Computed values

Formula & Space group & Method & Mean density of states in a window of roughly ±0.2 eV centred on EF [states/eV per atom] & Spin polarization around the Fermi energy [%] & Largest on-site spin moment [μ_B] \\
\hline
MnCoPd2Ni2 & No. 10 & AM05 & 1.133 & -31.42 & 3.224 \\